DFT results

Cl_O in amorphous In-Zn oxide (In:Zn = 2:1), oxygen position formerly bound to four indium atoms at 2.05, 2.10, 2.20 and 2.34 Å, Fermi level at the bottom of the conduction band, relative to half a molecule each of Cl2 and O2
functional: HISS
remark: a learned potential made the glass; not checked against measurements; one site in one model
formation energy of the defect in the +1 charge state: 1.27 eV